According to r2SCAN, the (02-21) surface of Sr4HfO6 (R-3c) (ending in O (out of Sr2O2) over O and Sr, from the bulk band edges) has an E_vac − E_CBM of 0.08 eV.

According to r²SCAN+U, the (010) surface of ZnVP2O7 (P21/c) (ending in Zn over V, from the bulk band edges) has an E_vac − E_CBM of 1.95 eV.